A F(O)-V(Si) pair in α-quartz SiO2 (P3221, trigonal) (charge -2, spin 1/2, about C1 symmetry, nucleus: Si with 4 O at 1.60 to 1.65 Å, 1.6 Å from the atom with the most spin) was studied in PBEsol on HSE06 geometries (remark: HSE06, which gave the structure, may spread the hole too far; the isotropic part lacks core polarization), where its ²⁹Si isotropic hyperfine coupling constant equals 29.1 MHz and its silicon-29 dipolar hyperfine coupling constant (A∥ − A_iso)/2 equals -1.95 MHz.
SiH3SiH/RhSi(011) (MnP-type, Si-terminated, axes b < a < c) was studied in r2SCAN+rVV10//rev-vdW-DF2 (remark: the same calculation in rev-vdW-DF2 missed its lab check; some starts fell apart, so it may be short-lived), where its formation energy with SiH4(g) and H2(g) as reference states equals -1.44 eV.